First-principles data

GGA-PBEsol run on TiHf2C2N (P3m1) finished: a-axis length = 3.172 Å, unit-cell edge length c = 7.741 Å, mass per unit volume = 10.90 g cm⁻³, average nearest-neighbor distance = 2.218 Å